Calculated properties

formula & case & method & remark & min. Hf-O bond distance [angstrom] & d$_{max}$(Hf–O) [angstrom] & bond length between surface Hf and adsorbate Br [angstrom] \\
\hline
hydroxylated ($\bar{1}$11) surface of monoclinic HfO$_{2}$ with 2.3 terminal and 2.3 bridging OH groups per nm² & surface Hf atom (bonded to 6 O, and to Br of the adsorbate; 1.5 Å below the adsorbate-free surface's top heavy atom; one of 2 alike) beside intact adsorbed SiBr4, areal coverage of 0.76 per square nanometer & r2SCAN+rVV10 & partly dissociated, with a bond stretched by over 18%; at best metastable, as a reacted form is lower & 2.04 & 2.20 & 2.93 \\